Compound & Method & Remark & Electron barrier [eV] & Hole barrier [eV] \\
\hline
film of Tm(10-10) on PtP$_{2}$(100) & r2SCAN+rVV10 with HSE06 band edges & this method failed a lab check: a barrier's change between two metals on one substrate; 4f levels left out & 0.975 & 0.782 \\